Ti contact to AlP(001) by DFT-r2SCAN -> energy per unit interface area -0.716 J/m^2
hexagonal AlN(10-10) with a hexagonal Zr(10-10) overlayer by r2SCAN+rVV10 (remark: this method failed a lab check: work of separation) -> work per unit area to separate the interface into two free surfaces 3.75 J/m^2
cubic ZnSe(111)A with a cubic CdF2(111) overlayer, fit 2 by r2SCAN+rVV10 -> minimum interfacial distance 2.03 Å
Fm-3m Co(100) on P42/nmc ZrO2(001) by r2SCAN+rVV10 (remark: this method failed a lab check: work of separation) -> work per unit area to separate the interface into two free surfaces 1.66 J/m^2